First-principles data

WC predicts that the (110) surface of GdCu (Pm-3m) (14.6 Å film) has a D(E) averaged from about 0.2 eV below to about 0.2 eV above E_F of 1.073 states/eV per atom, a spin polarisation of the electronic states near the Fermi level of -12.02 % and a maximum local spin moment of 7.004 μ_B. GGA-PBEsol predicts that Ru₃Nb₂Ti (101̄0) (P3̄m1) (11.4 Å film) has a specific surface energy of 2.53 J/m². GGA-PBEsol predicts that InSrBa₂ (110) (I4̄) (10.0 Å film) has a D(E) averaged from about 0.2 eV below to about 0.2 eV above E_F of 1.406 states/eV per atom. GGA-PBEsol predicts that Al₄Ir₅Mo (101) (P4/mmm) (5.7 Å film) has a D(E) averaged from about 0.2 eV below to about 0.2 eV above E_F of 0.567 states/eV per atom. r²SCAN gives Ti8Ta4CoNi3 (I4/mmm) a D(E) averaged from about 0.4 eV below to about 0.4 eV above E_F of 0.945 states/eV per atom and a mixing energy relative to Ti₂TaNi and Ti₂TaCo in the P4/mmm structure of 3.208 meV/atom. r2SCAN+SOC gives the (001) surface of Zr3Sn (Cmcm) (5.1 Å film) a vacuum work function of 3.97 eV. GGA-PBEsol predicts that the neutral Va_Pb defect in PbSr₄O₅ (I4) (40-atom cell, from the pure elements) has a defect formation enthalpy ΔH_f of 1.80 eV. MACE-MPA-0 (machine-learned potential) gives LaRhCuZn (R3m) (remark: without LO-TO splitting) a maximum zone-center phonon frequency (no LO-TO splitting) of 208 cm-1.